Calculated properties

## tetragonal Al₄Ba in I4/mmm, tetragonal, -1.5% biaxial strain in the (001) plane
r2SCAN results
density of states N(E) averaged over approximately EF ± 0.2 eV: 0.234 states/eV per atom
strain energy per atom: 3.429 meV/atom
avg. in-plane stress (+ = tension): -1.617 GPa